First-principles data

According to r2SCAN, Ag2Cl4CuLi [No. 31] has a computed minimum vertical gap between the valence and conduction bands of 1.35 eV.

According to HSE06, Sr7GeN6 [Pbcn] has a computed E_g of 2.15 eV.

At the r2SCAN+SOC level, C2H8NO3P [P212121] shows a spin splitting of the valence band of 3 meV and an energy separation of the spin-split conduction bands of 0.00 meV.

According to r2SCAN+rVV10, C10H20Cl2CuN4O10 [No. 2] has an elastic constant C45 of -1.6 GPa, an elastic constant C46 of 0.5 GPa and an elastic constant C56 of -1.4 GPa.